## Hf2CuGe2PS (P4/nmm)
r2SCAN results
density: 9.19 g/cm^3
E_compound − E_competing phases: 32 meV per atom
cohesive energy (E_coh): 5.27 eV per atom
total DOS at the Fermi energy: 0.16 per eV per atom

## Rb₃TlBi₄Se₈ (R-3m, no. 166)
r2SCAN+rVV10 results
magnetization M: 0.00 μB/atom

## PtSiS (P2₁3, no. 198)
PBEsol results
density: 8.83 g/cm^3
E_compound − E_competing phases: 29 meV per atom

## YAgScGaO₅ (P31m, no. 157)
r2SCAN results
magnetization M: 0.00 μB/atom

## Zn₂₃N₁₆(100) surface (P1, no. 1)
r2SCAN results
surface formation energy: 1.01 J/m^2

## LiPb₃SiSe₄Br₃(10-10) surface (P6₃, no. 173), another cut
r2SCAN results
surface formation energy: 0.19 J/m^2

## BaZr2RuS (P4/nmm)
a learned potential, on a structure that the potential relaxed and DFT didn't results
V_MLIP (MLIP-relaxed geometry, not DFT-relaxed): 24.53 Å3/atom
MLIP formation energy (MLIP-relaxed structure, no DFT relaxation): -0.838 eV per atom
MLP-predicted formation energy with respect to competing phases for a structure relaxed by the MLP only, without DFT: 428 meV per atom

## HgSnBi2 (Pmmn), (010) surface
r2SCAN+rVV10 results
work function: 4.22 eV

## Ba₃Si₄Se (Pnma, no. 62)
r2SCAN results
mean atomic volume: 31.6 Å3/atom

## ordered NiCuGa₀.₂₅Al₁.₇₅ (P4/mmm, no. 123)
r2SCAN results
formation energy per atom: -0.42 eV per atom

## LiTi₅O₈ (C2/m, no. 12)
r2SCAN results
rigidity modulus: 56 GPa
modulus of elasticity: 143 GPa

## AgBi₃(121) surface (Imm2, no. 44)
r2SCAN+rVV10 results
surface formation energy: 0.47 J/m^2